Calculated properties

r2SCAN meta-GGA predicts that W4Ru2CoCu (Amm2, #38) (uniaxial [001] strain of -2%) has a volume per atom of 14.0 Å3/atom. MACE-MPA-0 (machine-learned potential) gives Al4InP2Sb3 (Imm2) (+1.5% uniaxial strain along [001], other dimensions held) a strain energy E_s of 1.550 meV per atom and a tension-positive uniaxial stress of 1.227 GPa. HSE06+D3 gives C9H7N3OS (P-1, #2) a calculated energy gap of 3.19 eV. N12 gives MoPO5 (C2/c) (at 2 GPa) a maximum spin magnetic moment on a single atom of 0.841 μB.